First-principles data

Compound & Space group & Theory & Cell volume per atom [Å³ per atom] \\
\hline
Mg$_{3}$CdHgSeTe$_{4}$ & Cm, #8 & MACE-MPA-0+D3(BJ) (machine-learned potential) & 32.7 \\
MoReS4 & Pm & r²SCAN+D3(BJ)-ATM & 18.1 \\
ZrTa$_{7}$C$_{4}$ & P3m1, #156 & PET-MAD-S 1.6 (machine-learned potential) & 14.1 \\
NaLi$_{2}$Sc$_{6}$Nb$_{3}$N$_{12}$ & Fmm2, #42 & PBEsol & 10.9 \\